Relaxed structures from a DFT study of O on N's site at the threading screw (c-type) dislocation in AlN (P63mc)

They can include metastable forms and reference structures, such as a clean host or a free molecule. Learned potentials proposed many of the starting structures, and made any amorphous part.

The defect in the dipole's cell (Al336N335O, charge +1), relaxed in r2SCAN:
672
Lattice="17.0646 -18.8737 2.4891 20.2065 18.8737 -2.4891 0 0 9.9566" pbc="T T T"
N 26.643 11.684 -1.419
N 17.379 11.67 -1.333
N 15.846 14.324 -1.321
N 20.459 11.692 -1.209
N 23.552 11.694 -1.238
N 18.91 14.405 -1.105
N 22.005 14.404 -1.053
Al 14.233 9.886 -1.024
Al 26.668 9.882 -0.874
Al 15.804 7.22 -0.825
Al 17.354 9.881 -0.768
Al 15.8 12.536 -0.827
N 20.448 17.111 -0.8
Al 25.115 7.19 -0.746
Al 20.454 9.886 -0.656
Al 23.56 9.888 -0.692
Al 25.116 12.579 -0.677
Al 17.35 4.502 -0.557
Al 18.903 7.188 -0.649
Al 22.009 7.189 -0.622
Al 18.9 12.583 -0.627
Al 22.007 12.584 -0.577
Al 20.456 4.495 -0.466
Al 23.573 4.492 -0.519
Al 17.339 15.272 -0.521
Al 20.451 15.278 -0.394
Al 18.907 1.808 -0.23
Al 22.021 1.805 -0.22
N 4.91 4.51 -0.107
N 31.189 1.862 -0.013
Al 23.53 -0.884 0.118
Al 1.797 0.884 0.086
Al 4.894 0.883 0.088
Al 35.952 0.882 0.131
N 7.977 4.616 0.097
Al 14.123 -0.921 0.198
Al 7.937 0.928 0.248
N 9.332 2.075 0.171
N 32.833 4.521 0.211
Al 26.572 -0.926 0.303
Al 32.759 0.923 0.255
N 9.597 7.206 0.403
Al 15.77 -3.576 0.496
Al 25.084 -3.593 0.532
Al 6.454 3.594 0.481
N 11.156 9.891 0.545
N 11.069 -4.498 0.601
N 11.159 4.502 0.588
N 29.789 -4.503 0.67
Al 29.694 -1.499 0.736
Al 11.063 1.501 0.672
N 29.711 4.503 0.683
Al 12.666 -3.524 0.824
Al 7.982 6.348 0.809
N 12.71 7.203 0.759
Al 26.606 -6.345 0.896
Al 31.31 3.527 0.897
Al 9.448 3.771 0.881
N 28.188 7.193 0.881
N 14.259 9.899 0.878
Al 28.077 -3.77 0.953
N 12.875 1.958 1.038
N 26.633 9.879 1.025
N 7.977 -4.483 1.055
N 31.506 -1.957 1.102
N 26.62 4.485 1.126
N 14.283 4.551 1.096
N 15.818 7.209 1.075
N 25.083 7.187 1.15
N 17.362 9.899 1.131
N 15.806 12.602 1.068
Al 11.127 -6.28 1.18
N 9.561 -1.734 1.22
Al 11.121 6.302 1.167
N 20.451 9.895 1.244
N 23.541 9.896 1.208
N 25.09 12.598 1.225
Al 9.57 -8.987 1.32
Al 29.744 -6.298 1.27
N 4.899 -4.474 1.344
N 28.198 1.736 1.286
N 17.348 4.471 1.343
Al 29.777 6.281 1.282
N 18.903 7.181 1.252
N 21.995 7.183 1.279
Al 12.676 8.997 1.317
N 18.905 12.608 1.272
N 21.997 12.604 1.323
N 20.445 4.47 1.435
N 23.543 4.474 1.384
N 17.349 15.315 1.37
Al 9.562 -3.615 1.511
N 6.426 -1.772 1.526
Al 28.219 8.982 1.466
Al 14.224 11.689 1.473
N 20.447 15.306 1.504
Al 8.013 -6.298 1.551
Al 31.335 -3.675 1.631
N 34.403 -1.743 1.627
N 15.772 1.745 1.579
N 25.066 1.773 1.572
Al 28.207 3.617 1.582
Al 12.707 3.679 1.558
Al 14.239 6.342 1.574
Al 26.66 6.297 1.638
Al 15.789 9.005 1.619
N 3.346 -1.767 1.666
N 18.883 1.765 1.671
N 21.987 1.767 1.681
Al 25.103 8.983 1.717
Al 17.34 11.689 1.745
Al 26.649 11.653 1.664
Al 15.764 14.39 1.732
Al 17.337 6.295 1.811
Al 18.894 8.988 1.797
Al 22 8.988 1.832
Al 23.552 11.684 1.84
Al 6.465 -3.608 1.914
Al 15.775 3.605 1.914
Al 20.446 6.291 1.911
Al 23.553 6.293 1.861
Al 20.445 11.686 1.867
N 17.307 -0.933 1.993
N 20.428 -0.927 1.985
N 23.531 -0.933 2.023
N 1.792 0.929 1.987
N 4.896 0.933 1.994
N 35.943 0.936 2.026
Al 25.107 3.608 1.966
Al 18.881 14.385 1.971
Al 21.998 14.379 2.024
Al 3.355 -3.6 2.072
N 14.1 -0.978 2.119
N 7.942 0.944 2.114
Al 18.886 3.599 2.075
Al 21.997 3.6 2.091
Al 7.877 -0.883 2.224
N 26.575 -0.94 2.168
Al 32.772 -0.942 2.244
Al 10.663 -0.712 2.206
Al 14.14 0.946 2.187
N 32.737 0.981 2.175
N 18.865 -14.372 2.334
N 18.874 -3.613 2.264
N 21.987 -3.615 2.284
Al 4.888 -0.91 2.334
Al 29.307 0.717 2.268
Al 17.319 0.91 2.337
Al 26.52 0.888 2.276
Al 20.433 17.07 2.27
N 15.744 -14.369 2.423
N 20.426 -6.298 2.449
N 15.757 -3.62 2.392
N 25.099 -3.622 2.437
Al 1.795 -0.909 2.373
Al 35.952 -0.907 2.37
Al 20.433 0.91 2.371
Al 23.528 0.91 2.364
N 10.972 1.003 2.435
N 6.469 3.625 2.387
N 17.316 -11.681 2.523
N 20.424 -11.673 2.493
N 18.875 -8.988 2.548
N 17.325 -6.301 2.5
N 23.544 -6.303 2.544
N 29.604 -1 2.498
N 23.52 -11.645 2.609
N 15.773 -9 2.643
N 21.975 -8.979 2.564
N 14.204 -11.67 2.696
N 25.097 -8.996 2.74
N 14.211 -6.337 2.695
N 12.639 -3.679 2.73
Al 15.744 -1.765 2.729
Al 18.873 -1.777 2.668
Al 21.981 -1.78 2.688
Al 3.348 1.78 2.673
N 9.551 3.7 2.741
N 8.021 6.33 2.71
N 26.646 -6.326 2.796
N 28.178 -3.697 2.811
Al 25.064 -1.784 2.819
Al 6.431 1.786 2.773
Al 34.382 1.769 2.777
N 31.284 3.685 2.803
Al 17.313 -15.298 2.874
Al 20.419 -15.299 2.856
N 12.645 -8.988 2.889
Al 20.431 -4.471 2.92
Al 14.205 -15.295 3.039
Al 18.875 -12.603 3.037
N 11.077 -11.673 2.996
Al 17.329 -4.471 2.971
Al 23.535 -4.48 3.008
Al 9.49 1.854 3.046
Al 4.905 4.482 2.968
Al 15.768 -12.599 3.138
Al 21.974 -12.591 3.084
Al 20.435 -9.892 3.119
Al 18.883 -7.173 3.083
Al 21.981 -7.173 3.105
N 11.084 -6.298 3.081
Al 28.123 -1.851 3.108
N 11.159 6.279 3.068
Al 17.326 -9.902 3.156
Al 23.52 -9.872 3.229
N 9.534 -8.986 3.218
Al 15.787 -7.199 3.199
N 29.78 -6.278 3.17
Al 14.241 -4.532 3.178
Al 7.976 4.523 3.228
Al 32.887 4.536 3.25
N 29.736 6.304 3.184
N 12.711 8.974 3.218
Al 14.223 -9.889 3.33
Al 25.075 -7.197 3.285
Al 26.604 -4.52 3.297
Al 12.725 -1.954 3.314
Al 12.667 -12.582 3.379
N 9.421 -3.721 3.38
Al 31.367 1.959 3.381
N 28.191 8.992 3.367
N 14.265 11.677 3.37
Al 26.638 -9.878 3.477
Al 12.674 -7.197 3.48
N 7.955 -6.327 3.451
N 31.298 -3.521 3.529
N 12.673 3.524 3.456
N 28.07 3.725 3.452
N 14.252 6.272 3.469
N 26.608 6.332 3.54
Al 9.569 7.194 3.474
N 15.81 8.977 3.517
Al 11.118 -9.894 3.624
Al 28.19 -7.187 3.586
N 25.08 8.996 3.617
Al 11.129 9.891 3.625
N 17.368 11.682 3.64
N 26.634 11.673 3.565
N 15.833 14.389 3.615
Al 11.098 -4.508 3.666
Al 11.077 4.497 3.685
Al 29.743 4.511 3.749
N 17.35 6.267 3.71
N 18.907 8.975 3.696
N 21.997 8.984 3.734
N 23.547 11.7 3.74
Al 9.563 -7.205 3.837
Al 29.704 -4.493 3.767
N 6.425 -3.573 3.824
N 10.962 -1.373 3.798
N 15.79 3.56 3.805
N 20.446 6.271 3.811
N 23.535 6.277 3.763
Al 12.667 7.191 3.849
N 20.456 11.692 3.769
N 29.606 1.373 3.863
N 25.073 3.575 3.876
N 18.909 14.4 3.874
N 22.008 14.406 3.925
N 3.336 -3.57 3.972
N 18.889 3.57 3.973
N 21.984 3.57 3.99
Al 28.214 7.205 3.951
Al 14.23 9.886 3.956
N 7.899 -0.865 4.07
N 14.132 0.863 4.102
N 26.545 0.867 4.124
Al 14.203 4.488 4.15
Al 26.659 9.879 4.108
Al 15.792 12.576 4.128
Al 7.963 -4.592 4.171
Al 9.283 -2.052 4.206
N 4.875 -0.874 4.233
N 32.759 -0.859 4.159
N 17.314 0.874 4.23
Al 26.609 4.592 4.241
Al 15.78 7.191 4.152
Al 25.089 7.219 4.234
Al 17.342 9.882 4.206
N 20.466 17.108 4.172
Al 31.097 -1.762 4.325
N 1.786 -0.876 4.271
N 35.942 -0.87 4.263
N 20.429 0.877 4.27
N 23.519 0.874 4.263
Al 12.47 1.767 4.259
Al 27.927 2.054 4.268
Al 18.888 7.187 4.327
Al 20.447 9.887 4.321
Al 23.55 9.897 4.287
Al 25.114 12.583 4.301
Al 4.896 -4.502 4.422
Al 17.318 4.493 4.418
Al 21.995 7.193 4.357
Al 18.897 12.58 4.35
Al 22.004 12.587 4.401
Al 20.436 4.496 4.512
Al 23.54 4.502 4.462
Al 17.345 15.267 4.455
N 15.811 -1.825 4.625
N 18.9 -1.813 4.568
N 22.013 -1.812 4.589
Al 34.344 -1.798 4.647
N 3.375 1.812 4.573
Al 15.713 1.803 4.599
Al 20.455 15.276 4.581
Al 3.34 -1.807 4.75
Al 6.426 -1.808 4.663
N 25.151 -1.811 4.72
N 6.511 1.812 4.675
Al 18.867 1.807 4.741
Al 25.068 1.808 4.708
N 34.446 1.832 4.673
N 17.31 -15.257 4.774
N 20.423 -15.259 4.756
N 20.447 -4.499 4.822
Al 21.981 1.807 4.765
N 14.192 -15.251 4.935
N 18.877 -12.575 4.938
N 17.337 -4.507 4.872
N 23.57 -4.501 4.911
N 9.691 1.859 4.902
N 4.931 4.503 4.871
N 15.764 -12.569 5.039
N 21.982 -12.566 4.986
N 20.432 -9.878 5.037
N 18.888 -7.194 4.998
N 21.997 -7.185 5.007
N 28.332 -1.859 4.966
N 17.337 -9.889 5.074
N 23.54 -9.872 5.13
N 15.792 -7.223 5.098
N 14.27 -4.612 5.074
N 12.915 -2.071 5.147
Al 17.353 -0.88 5.065
Al 20.452 -0.882 5.063
Al 23.567 -0.88 5.108
Al 1.815 0.883 5.064
Al 4.93 0.88 5.077
Al 35.99 0.884 5.098
N 8.052 4.518 5.118
N 32.912 4.623 5.146
Al 17.304 -17.093 5.176
N 14.215 -9.873 5.23
N 25.111 -7.202 5.183
N 26.688 -4.518 5.188
Al 14.309 -0.923 5.223
Al 26.761 -0.921 5.233
Al 8.123 0.923 5.178
N 31.555 2.082 5.214
N 12.653 -12.533 5.271
Al 18.895 -3.572 5.343
Al 32.948 0.93 5.282
Al 18.871 -14.402 5.409
N 26.668 -9.887 5.376
N 12.651 -7.202 5.382
Al 22.003 -3.574 5.361
N 9.608 7.195 5.372
Al 15.767 -14.398 5.501
N 11.092 -9.884 5.525
Al 18.886 -8.98 5.525
N 28.237 -7.201 5.484
Al 20.449 -6.265 5.522
Al 15.792 -3.588 5.457
Al 25.109 -3.576 5.527
Al 6.477 3.578 5.475
N 11.157 9.882 5.524
Al 17.332 -11.707 5.594
Al 20.426 -11.698 5.564
Al 21.99 -8.967 5.637
Al 17.333 -6.274 5.568
Al 23.548 -6.272 5.624
N 11.089 -4.498 5.565
Al 11.183 -1.495 5.649
N 11.178 4.499 5.579
N 29.732 4.508 5.649
Al 23.517 -11.671 5.695
Al 15.786 -8.993 5.714
N 9.538 -7.197 5.738
N 29.81 -4.502 5.661
Al 29.826 1.503 5.715
N 12.706 7.189 5.745
Al 14.231 -11.674 5.767
Al 25.089 -8.985 5.817
Al 14.263 -6.341 5.786
Al 9.579 3.527 5.803
Al 8.021 6.293 5.78
Al 26.647 -6.291 5.867
Al 12.798 -3.765 5.857
Al 28.211 -3.526 5.875
Al 31.443 3.774 5.932
N 28.188 7.21 5.852
N 14.262 9.88 5.855
Al 12.673 -8.99 5.965
N 9.373 -1.955 6.017
N 14.271 4.483 6.032
N 15.812 7.185 6.048
N 26.644 9.902 6.008
N 15.846 12.543 6.028
Al 11.121 -11.678 6.081
Al 11.125 -6.296 6.145
N 7.964 -4.547 6.075
N 28.014 1.961 6.08
N 26.609 4.554 6.146
N 25.079 7.211 6.135
N 17.37 9.874 6.105
N 12.687 1.735 6.197
Al 11.117 6.282 6.157
Al 29.776 6.303 6.249
N 18.905 7.174 6.228
N 20.455 9.891 6.223
N 23.544 9.905 6.187
N 25.103 12.61 6.201
Al 9.57 -8.989 6.295
Al 29.742 -6.282 6.26
N 4.898 -4.467 6.322
N 31.321 -1.733 6.264
N 17.348 4.472 6.321
N 21.997 7.183 6.258
Al 12.678 8.985 6.296
N 18.917 12.597 6.252
N 22.006 12.605 6.301
N 20.45 4.469 6.414
N 23.545 4.471 6.362
Al 28.226 8.998 6.445
Al 14.241 11.668 6.439
N 17.381 15.3 6.365
Al 9.539 -3.674 6.537
N 15.821 1.771 6.504
Al 12.684 3.617 6.488
Al 14.234 6.298 6.528
N 20.469 15.306 6.48
Al 8.007 -6.337 6.553
Al 31.312 -3.615 6.561
N 34.452 -1.771 6.551
N 6.475 -1.743 6.559
N 25.116 1.745 6.604
N 18.901 1.766 6.643
Al 28.185 3.679 6.609
Al 26.657 6.342 6.64
Al 15.79 8.986 6.592
Al 26.673 11.688 6.642
N 3.364 -1.763 6.65
N 22.006 1.763 6.666
Al 25.108 9.004 6.7
Al 17.363 11.653 6.722
Al 15.846 14.282 6.731
Al 17.339 6.293 6.789
Al 23.557 6.294 6.84
Al 18.902 8.977 6.775
Al 22.006 8.989 6.811
Al 20.458 11.682 6.847
Al 23.564 11.692 6.818
Al 6.471 -3.602 6.893
Al 15.782 3.608 6.891
Al 25.116 3.604 6.945
Al 20.45 6.288 6.89
N 17.352 -0.934 6.971
N 20.456 -0.929 6.964
N 23.576 -0.935 7.003
N 1.819 0.929 6.965
N 4.94 0.935 6.972
N 35.987 0.935 7.003
Al 18.893 3.6 7.05
Al 18.913 14.373 6.952
Al 22.017 14.38 7.002
N 17.327 -17.057 7.074
Al 3.36 -3.597 7.054
N 14.307 -0.944 7.089
N 32.945 0.944 7.147
N 8.147 0.98 7.099
Al 22.004 3.597 7.073
N 18.891 -3.618 7.245
N 26.782 -0.978 7.153
Al 8.106 -0.942 7.166
Al 30.212 -0.713 7.246
Al 11.577 0.719 7.18
Al 14.367 0.885 7.2
Al 26.748 0.945 7.221
N 18.88 -14.372 7.311
N 22.003 -3.619 7.261
Al 4.927 -0.908 7.316
Al 32.999 -0.885 7.255
Al 35.99 -0.909 7.343
Al 17.358 0.911 7.311
Al 20.453 0.909 7.35
Al 23.567 0.908 7.348
Al 20.473 17.068 7.255
N 15.772 -14.358 7.401
N 20.436 -6.312 7.425
N 15.781 -3.625 7.364
N 25.122 -3.62 7.422
N 11.277 -0.997 7.41
Al 1.813 -0.909 7.351
N 6.489 3.621 7.37
N 17.339 -11.67 7.497
N 20.424 -11.671 7.469
O 18.885 -8.988 7.495
N 21.974 -8.98 7.539
N 17.336 -6.315 7.473
N 23.552 -6.302 7.524
N 29.916 1.004 7.476
N 23.539 -11.673 7.592
N 15.796 -8.982 7.616
Al 3.374 1.779 7.648
N 14.233 -11.635 7.668
N 25.1 -9.001 7.714
N 14.229 -6.324 7.688
N 12.697 -3.696 7.717
Al 18.901 -1.779 7.651
Al 22.009 -1.781 7.664
Al 6.502 1.768 7.709
N 9.607 3.681 7.708
N 8.033 6.338 7.671
Al 20.434 -15.301 7.834
N 26.662 -6.339 7.758
N 28.237 -3.682 7.78
Al 15.817 -1.783 7.751
Al 25.138 -1.767 7.755
Al 34.456 1.787 7.798
N 31.342 3.702 7.79
Al 17.329 -15.299 7.854
N 12.653 -8.976 7.866
Al 17.343 -4.475 7.947
Al 20.446 -4.471 7.899
Al 14.23 -15.278 8.001
Al 18.883 -12.611 8.023
N 11.092 -11.658 7.984
N 11.09 -6.273 8.046
Al 23.55 -4.475 7.99
Al 12.757 -1.849 8.022
Al 4.916 4.475 7.951
Al 15.779 -12.593 8.113
Al 21.986 -12.603 8.066
Al 20.485 -9.922 8.111
Al 21.996 -7.173 8.092
Al 18.891 -7.122 8.074
Al 31.398 1.855 8.086
N 11.162 6.299 8.059
N 29.741 6.283 8.149
Al 17.287 -9.927 8.152
Al 23.535 -9.89 8.206
N 9.54 -8.966 8.196
Al 15.793 -7.189 8.194
N 29.785 -6.303 8.161
Al 14.269 -4.516 8.206
Al 26.634 -4.535 8.227
Al 8.004 4.535 8.157
N 12.713 8.983 8.195
Al 14.233 -9.868 8.311
Al 25.085 -7.201 8.256
Al 9.52 1.958 8.295
Al 32.916 4.524 8.277
N 28.196 8.981 8.345
N 14.27 11.672 8.34
Al 12.709 -12.524 8.366
N 7.996 -6.268 8.448
N 31.45 -3.723 8.43
N 9.574 -3.52 8.435
Al 28.154 -1.957 8.359
N 12.825 3.722 8.358
N 14.292 6.327 8.429
Al 26.639 -9.891 8.453
Al 12.678 -7.184 8.454
N 28.222 3.525 8.506
N 26.649 6.276 8.535
Al 9.569 7.196 8.457
N 15.822 8.993 8.493
Al 11.122 -9.877 8.605
Al 28.193 -7.197 8.569
Al 11.148 4.51 8.644
N 25.095 8.982 8.597
Al 11.126 9.884 8.602
Al 11.17 -4.491 8.664
Al 29.777 -4.511 8.727
Al 29.816 4.496 8.746
N 17.364 6.275 8.692
N 23.55 6.269 8.738
N 18.916 8.973 8.677
N 22.004 8.98 8.712
Al 9.581 -7.185 8.828
N 6.457 -3.558 8.784
N 29.914 -1.369 8.842
N 11.284 1.374 8.777
N 15.822 3.573 8.801
N 25.106 3.561 8.836
N 20.458 6.269 8.79
Al 12.683 7.204 8.815
N 18.911 3.57 8.95
Al 28.231 7.19 8.94
N 3.358 -3.568 8.953
N 14.347 0.864 9.048
N 22.007 3.569 8.971
Al 8.044 -4.484 9.129
N 8.114 -0.861 9.082
N 32.975 -0.864 9.103
N 26.76 0.864 9.136
Al 14.283 4.593 9.148
Al 31.593 -2.051 9.247
Al 9.774 -1.764 9.24
N 1.817 -0.875 9.249
N 4.933 -0.872 9.209
N 35.999 -0.872 9.243
N 17.372 0.874 9.21
N 20.461 0.876 9.248
N 23.577 0.872 9.24
Al 12.963 2.053 9.183
Al 26.69 4.487 9.199
Al 28.423 1.765 9.302
Al 4.928 -4.49 9.398
N 3.348 1.815 9.547
Al 6.533 -1.8 9.579
N 18.873 -1.813 9.55
N 21.985 -1.817 9.562
N 25.075 -1.827 9.65
N 6.436 1.828 9.605
Al 15.82 1.808 9.64
Al 25.175 1.801 9.625
N 20.436 -15.259 9.733
Al 3.38 -1.805 9.72
N 15.737 -1.812 9.652
Al 34.451 -1.806 9.687
N 34.369 1.815 9.699
N 17.324 -15.257 9.754
N 17.314 -4.506 9.848
N 20.431 -4.505 9.798
N 14.215 -15.247 9.906
N 18.878 -12.575 9.918
N 18.877 -7.209 9.945
N 23.544 -4.51 9.889
N 12.558 -1.858 9.878
N 15.771 -12.563 10.012
N 21.983 -12.572 9.964
N 17.338 -9.88 10.022
N 20.417 -9.877 9.982
N 21.986 -7.191 9.987
Al 20.433 -0.883 10.041
N 23.529 -9.881 10.102
N 15.769 -7.197 10.087
N 26.609 -4.618 10.123
N 14.194 -4.516 10.096
Al 17.317 -0.879 10.055
Al 17.331 -17.093 10.158
N 14.216 -9.868 10.209
N 25.086 -7.231 10.154
N 27.965 -2.077 10.192
N 12.669 -12.542 10.265
Al 18.878 -3.573 10.322
Al 21.985 -3.577 10.341
Al 18.881 -14.402 10.391
N 26.663 -9.889 10.354
N 12.638 -7.193 10.352
Al 15.78 -14.39 10.478
N 11.093 -9.883 10.503
N 28.223 -7.208 10.472
Al 20.437 -6.273 10.508
Al 17.334 -11.699 10.582
Al 20.426 -11.697 10.551
Al 18.881 -8.983 10.611
Al 21.98 -8.973 10.621
Al 17.326 -6.274 10.56
Al 23.536 -6.282 10.601
Al 23.52 -11.677 10.667
Al 15.782 -8.98 10.704
N 9.541 -7.19 10.725
Al 14.239 -11.67 10.756
Al 25.075 -9.001 10.796
Al 14.223 -6.288 10.762
Al 12.672 -8.982 10.945
Al 11.123 -11.681 11.055
N 17.299 -17.06 12.058
